With optPBE-vdW, we obtain for the (100) surface plane of tantalum germanide (Ta$_{3}$Ge$_{2}$) (#127) (13.6 Å thick film) (remark: doubtful: it includes the strain energy of another functional's geometry) a surface energy of 1.98 J/m².